| Crystal | System | Theory | Remark | Result |
|---|---|---|---|---|
| a-InGaZnO₄ cooled at a rate of 270 × 10¹² K/s | O atom (bonded to 2 In and 1 Ga at 1.83 to 2.12 Å), defect-free, quenched sample 2 | DFT (r2SCAN) | such values missed their lab check; a learned potential made the glass | ¹⁷O quadrupolar coupling constant C_Q 4.68 MHz; quadrupole asymmetry parameter η 0.40 |
| Ga₂O₃ in the amorphous phase | O atom (neighbours Ga at 1.88 Å (which has 3 O), Ga at 1.93 Å (5 O), Ga at 1.98 Å (5 O), Ga at 2.27 Å (5 O); 2.89 Å from the defect) at interstitial H (charge -1; as H on metal; nearest metals Ga at 1.5 Å, Ga at 2.9 Å, Ga at 2.9 Å, Ga at 3.0 Å and Ga at 3.0 Å) | DFT (r2SCAN) | such values missed their lab check; a learned potential made the glass; usually not the lowest form at this charge; includes a lasting rearrangement of the glass | ¹⁷O quadrupolar coupling constant C_Q 3.25 MHz; quadrupole asymmetry parameter η 0.38 |
| a-In–Ga–Zn–O with cation ratio In:Ga:Zn = 10:1:1 | O atom (bonded to 4 In; to 3 In without the defect; 3.98 Å from the defect) at an O vacancy holding one H (charge -1; as H on metal; the missing O was bonded to 3 In and 1 Zn; nearest metals In at 1.7 Å, In at 2.0 Å, In at 2.3 Å, In at 3.5 Å and In at 3.9 Å) | DFT (r2SCAN) | such values missed their lab check; a learned potential made the glass; it may ionize in a larger cell; metals trap two of the electrons, and in HSE06 such forms are almost never as stable as charge +1 | ¹⁷O quadrupolar coupling constant C_Q 2.31 MHz; quadrupole asymmetry parameter η 0.63 |
| a-In–Ga–Zn–O with cation ratio In:Ga:Zn = 2:1:1 | O atom (bonded to 2 In, 1 Ga and 1 Zn; 3.81 Å from the defect) at interstitial H (charge -1; as H on metal; nearest metals In at 1.8 Å, Ga at 2.6 Å, Zn at 2.7 Å, Zn at 2.7 Å and In at 2.7 Å) | DFT (r2SCAN) | such values missed their lab check; a learned potential made the glass; usually not the lowest form at this charge; includes a lasting rearrangement of the glass | ¹⁷O quadrupolar coupling constant C_Q 3.14 MHz; quadrupole asymmetry parameter η 0.80 |
| a-In–Ga–Zn–O with cation ratio In:Ga:Zn = 4:2:3 | O atom (bonded to 1 In, 1 Ga and 1 Zn at 1.84 to 2.22 Å), defect-free, quenched sample 1 | HSE06 on r2SCAN geometries | such values missed their lab check; a learned potential made the glass | ¹⁷O quadrupolar coupling constant C_Q 6.04 MHz |
| In₂O₃ in the amorphous phase | O atom (bonded to 4 In at 2.15 to 2.38 Å), defect-free, quenched sample 4 | DFT (r2SCAN) | such values missed their lab check; a learned potential made the glass | ¹⁷O quadrupolar coupling constant C_Q -2.75 MHz; quadrupole asymmetry parameter η 0.54 |
| a-In–Ga–Zn–O with cation ratio In:Ga:Zn = 1:1:2 | O atom (bonded to 1 In and 3 Zn at 1.94 to 2.06 Å), defect-free, quenched sample 3 | HSE06 on r2SCAN geometries | such values missed their lab check; a learned potential made the glass; the sign means little, as η is near 1 | ¹⁷O quadrupolar coupling constant C_Q 2.65 MHz |
| amorphous In-Zn oxide (In:Zn = 1:3) | O atom (bonded to 2 In and 3 Zn; 2.70 Å from the defect) at an O vacancy (charge +2; the missing O was bonded to 2 In and 2 Zn; nearest metals In at 2.2 Å, Zn at 2.5 Å, Zn at 2.5 Å, In at 2.7 Å and In at 3.2 Å) | DFT (r2SCAN) | such values missed their lab check; a learned potential made the glass | ¹⁷O quadrupolar coupling constant C_Q 1.63 MHz; quadrupole asymmetry parameter η 0.60 |
| In-Ga-O in the amorphous phase (In:Ga at. ratio 1:5) | O atom (bonded to 3 Ga; 3.82 Å from the defect) at interstitial H (charge -1; as a hydroxyl; nearest metals Ga at 2.6 Å, Ga at 2.6 Å, In at 2.8 Å, Ga at 3.1 Å and Ga at 3.1 Å) | LAK on r2SCAN geometries | such values missed their lab check; a learned potential made the glass; metals trap two of the electrons, and in HSE06 such forms are almost never as stable as charge +1 | ¹⁷O quadrupolar coupling constant C_Q 5.05 MHz |
| amorphous In-Ga-Zn oxide (In:Ga:Zn = 4:1:1) | O atom (bonded to 2 In and 1 Ga; 2.28 Å from the defect) at an O vacancy (charge +2; the missing O was bonded to 2 In, 1 Ga and 1 Zn; nearest metals Ga at 2.3 Å, In at 2.3 Å, In at 2.5 Å, Zn at 2.7 Å and In at 3.6 Å) | HSE06 on r2SCAN geometries | such values missed their lab check; a learned potential made the glass; includes a lasting rearrangement of the glass | ¹⁷O quadrupolar coupling constant C_Q 6.77 MHz |
| amorphous In-Ga-Zn oxide (In:Ga:Zn = 2:1:2) | O atom (bonded to 1 In and 2 Zn; 3.38 Å from the defect) at an O vacancy (charge +2; the missing O was bonded to 1 In and 3 Zn; nearest metals Zn at 1.8 Å, Zn at 2.7 Å, In at 3.1 Å, Zn at 3.5 Å and Ga at 3.6 Å) | HSE06 on r2SCAN geometries | such values missed their lab check; a learned potential made the glass; includes a lasting rearrangement of the glass | ¹⁷O quadrupolar coupling constant C_Q 3.88 MHz |
| In-Ga-O in the amorphous phase (In:Ga at. ratio 3:1) | O atom (neighbours Ga at 1.84 Å (which has 4 O), In at 2.09 Å (6 O), In at 2.13 Å (5 O); 2.52 Å from the defect) at an O vacancy holding one H (charge +1; as H on metal; the missing O was bonded to 1 In and 2 Ga; nearest metals Ga at 1.7 Å, In at 2.2 Å, Ga at 2.4 Å, Ga at 2.7 Å and Ga at 3.5 Å) | HSE06 on r2SCAN geometries | such values missed their lab check; a learned potential made the glass | ¹⁷O quadrupolar coupling constant C_Q 5.11 MHz; quadrupole asymmetry parameter η 0.38 |
| a-In–Ga–Zn–O with cation ratio In:Ga:Zn = 1:1:4 | O atom (bonded to 2 Ga and 1 Zn; 3.07 Å from the defect) at interstitial H (charge -1; as a hydroxyl; nearest metals Zn at 2.2 Å, Zn at 2.4 Å, Zn at 2.4 Å, Ga at 2.6 Å and In at 2.9 Å) | LAK on r2SCAN geometries | such values missed their lab check; a learned potential made the glass; it may ionize in a larger cell; metals trap two of the electrons, and in HSE06 such forms are almost never as stable as charge +1 | ¹⁷O quadrupolar coupling constant C_Q 4.42 MHz |
| Ga-Zn-O in the amorphous phase (Ga:Zn at. ratio 1:1) | O atom (bonded to 1 Ga and 2 Zn; to 1 Ga and 3 Zn without the defect; 2.76 Å from the defect) at interstitial H (charge -1; as a hydroxyl; nearest metals Ga at 2.5 Å, Ga at 2.5 Å, Zn at 2.5 Å, Zn at 2.6 Å and Zn at 2.8 Å) | DFT (r2SCAN) | such values missed their lab check; a learned potential made the glass; metals trap two of the electrons, and in HSE06 such forms are almost never as stable as charge +1 | ¹⁷O quadrupolar coupling constant C_Q 4.99 MHz; quadrupole asymmetry parameter η 0.29 |
| a-In–Ga–Zn–O with cation ratio In:Ga:Zn = 5:1:3 | O atom (of a hydroxyl; neighbours In at 2.09 Å (which has 6 O), In at 2.15 Å (6 O); H at 1.002 Å; 1.0 Å from the defect) at interstitial H (charge +1; as a hydroxyl; nearest metals In at 2.5 Å, In at 2.5 Å, In at 3.0 Å, In at 3.0 Å and In at 3.0 Å) | LAK on r2SCAN geometries | such values missed their lab check; a learned potential made the glass | ¹⁷O quadrupolar coupling constant C_Q 5.08 MHz; quadrupole asymmetry parameter η 0.77 |
| a-In–Ga–Zn–O with cation ratio In:Ga:Zn = 1:3:6 | O atom (bonded to 4 Zn; 2.79 Å from the defect) at interstitial H (charge -1; as H on metal; nearest metals Zn at 1.6 Å, Zn at 1.7 Å, Zn at 2.7 Å, Zn at 3.0 Å and Zn at 3.0 Å) | HSE06 on r2SCAN geometries | such values missed their lab check; a learned potential made the glass; usually not the lowest form at this charge | ¹⁷O quadrupolar coupling constant C_Q -2.46 MHz |
| a-In–Ga–Zn–O with cation ratio In:Ga:Zn = 5:1:6 | O atom (bonded to 2 In and 2 Zn at 1.97 to 2.41 Å), defect-free, quenched sample 4 | DFT (r2SCAN) | such values missed their lab check; a learned potential made the glass | ¹⁷O quadrupolar coupling constant C_Q 3.31 MHz; quadrupole asymmetry parameter η 0.55 |
| a-In–Ga–Zn–O with cation ratio In:Ga:Zn = 1:3:2 | O atom (bonded to 2 Ga and 1 Zn; 2.43 Å from the defect) at an O vacancy (charge +2; the missing O was bonded to 2 In, 1 Ga and 1 Zn; nearest metals Ga at 2.1 Å, In at 2.3 Å, Zn at 2.5 Å, In at 2.7 Å and Ga at 3.6 Å) | DFT (r2SCAN) | such values missed their lab check; a learned potential made the glass; includes a lasting rearrangement of the glass | ¹⁷O quadrupolar coupling constant C_Q 4.96 MHz; quadrupole asymmetry parameter η 0.62 |
| amorphous In-Zn oxide (In:Zn = 2:1) | O atom (bonded to 3 In at 2.14 to 2.18 Å), defect-free, quenched sample 2 | DFT (r2SCAN) | such values missed their lab check; a learned potential made the glass | ¹⁷O quadrupolar coupling constant C_Q 3.15 MHz; quadrupole asymmetry parameter η 0.80 |
| amorphous In-Ga-Zn oxide (In:Ga:Zn = 2:2:1) | O atom (bonded to 1 In, 1 Ga and 1 Zn; 3.02 Å from the defect) at interstitial H (charge +1; as a hydroxyl; nearest metals Ga at 2.5 Å, In at 2.7 Å, Ga at 2.8 Å, Zn at 2.8 Å and In at 2.9 Å) | DFT (r2SCAN) | such values missed their lab check; a learned potential made the glass | ¹⁷O quadrupolar coupling constant C_Q 3.60 MHz; quadrupole asymmetry parameter η 0.50 |
| In-Ga-O in the amorphous phase (In:Ga at. ratio 1:1) | O atom (bonded to 1 In and 2 Ga; 3.74 Å from the defect) at an O vacancy (charge +2; the missing O was bonded to 4 In; nearest metals In at 2.1 Å, In at 2.2 Å, In at 2.5 Å, In at 2.7 Å and Ga at 3.7 Å) | DFT (r2SCAN) | such values missed their lab check; a learned potential made the glass | ¹⁷O quadrupolar coupling constant C_Q 4.45 MHz; quadrupole asymmetry parameter η 0.60 |
| amorphous In-Ga-Zn oxide (In:Ga:Zn = 2:1:3) | O atom (bonded to 1 In and 3 Zn at 1.90 to 2.20 Å), defect-free, quenched sample 2 | DFT (r2SCAN) | such values missed their lab check; a learned potential made the glass | ¹⁷O quadrupolar coupling constant C_Q -2.63 MHz; quadrupole asymmetry parameter η 0.82 |
| amorphous In-Zn oxide (In:Zn = 1:1) | O atom (bonded to 2 In and 1 Zn; 3.77 Å from the defect) at an O vacancy (charge 0; the missing O was bonded to 4 In; nearest metals In at 1.9 Å, In at 2.1 Å, In at 2.2 Å, In at 2.4 Å and Zn at 3.5 Å) | LAK on r2SCAN geometries | such values missed their lab check; a learned potential made the glass; it may ionize in a larger cell | ¹⁷O quadrupolar coupling constant C_Q -3.23 MHz |
| a-In–Ga–Zn–O with cation ratio In:Ga:Zn = 3:1:2 | O atom (bonded to 2 In, 1 Ga and 1 Zn; 2.68 Å from the defect) at interstitial H (charge +1; as a hydroxyl; nearest metals Zn at 2.5 Å, In at 2.7 Å, Ga at 2.8 Å, Ga at 3.0 Å and In at 3.1 Å) | DFT (r2SCAN) | such values missed their lab check; a learned potential made the glass; the structure isn't a minimum in HSE06 | ¹⁷O quadrupolar coupling constant C_Q 3.22 MHz; quadrupole asymmetry parameter η 0.74 |